Formula & Space group & Theory & E$_{f}$ [eV per atom] \\
\hline
trigonal Al3 As1 B2 N6 & P3m1, No. 156 & PET-MAD-S 1.6 (machine-learned potential) & -0.75 \\